First-principles data

Formula & System & Functional & Remark & Depth of the projectile (at 0.8 fs) [Å] & Depth of the projectile (at 5 fs) [Å] & Depth of the projectile (at 9.2 fs) [Å] & Depth of the projectile (at 13.5 fs) [Å] & Depth of the projectile (at 18.2 fs) [Å] & Depth of the projectile (at 23.1 fs) [Å] \\
\hline
Si(100)-(2×1), with one H on each dimer atom & one impact of a neutral 50 eV Ar atom, incident at 55° from the normal, on a line that passes 1.07 Å from H 1.4 Å above the top and 1.85 Å from Si at the top, slab at 0 K, depths below the host's highest atom, negative above it & r²SCAN molecular dynamics & one trajectory, not a mean & -3.02 & -2.65 & -2.27 & -1.90 & -1.51 & -1.11 \\